First-principles data

PBEsol on r²SCAN+rVV10 geometries predicts that an isolated slab with 2 metal-atom layers built from bulk non-polar Pbcn ZrO2 in the (010) orientation (indexed on a 5.0 × 5.6 × 5.2 Å cell, bare) (remark: not checked against measurements) has an energy of the uncleaved crystal above the bulk monoclinic phase (space group P21/c) of 159.5 meV per cation.